{"compound": "CuInSn", "space_group": "F-43m", "method": "GGA-PBEsol", "bulk modulus [GPa]": 73}
{"compound": "BaSc2Te4", "space_group": "Cccm, no. 66", "method": "MS-B86bl", "remark": "doubtful: it includes the strain energy of another functional's geometry", "energy of formation [eV per atom]": -1.3}